DFT results

crystal	system	method	remark	result
non-crystalline InGaZnO4 formed by cooling at 3 kelvin per picosecond	O atom (bonded to 1 In, 1 Ga and 1 Zn; 3.01 Å from the defect) at interstitial H (charge -1; as H on metal; nearest metals In at 1.7 Å, Zn at 2.5 Å, Ga at 2.7 Å, Ga at 2.7 Å and Ga at 3.6 Å)	LAK on r2SCAN geometries	such values missed their lab check; a learned potential made the glass; usually not the lowest form at this charge; includes a lasting rearrangement of the glass	C_Q(¹⁷O) 3.44 MHz
amorphous In-Zn oxide (In:Zn = 5:1)	O atom (bonded to 3 In at 2.05 to 2.18 Å), defect-free, quenched sample 2	DFT (r2SCAN)	such values missed their lab check; a learned potential made the glass	C_Q(¹⁷O) 4.24 MHz; quadrupolar asymmetry 0.06
amorphous indium gallium zinc oxide with an atomic ratio of In:Ga:Zn = 1:3:6	O atom (bonded to 2 Ga and 1 Zn; 3.42 Å from the defect) at interstitial H (charge -1; as H on metal; nearest metals Ga at 1.6 Å, Zn at 1.9 Å, Ga at 2.5 Å, Zn at 3.2 Å and Zn at 3.5 Å)	DFT (r2SCAN)	such values missed their lab check; a learned potential made the glass; usually not the lowest form at this charge	C_Q(¹⁷O) 5.16 MHz; quadrupolar asymmetry 0.81
amorphous Ga-Zn-O with Ga:Zn = 2:1	O atom (bonded to 3 Zn at 1.81 to 1.91 Å), defect-free, quenched sample 2	LAK on r2SCAN geometries	such values missed their lab check; a learned potential made the glass	C_Q(¹⁷O) 4.85 MHz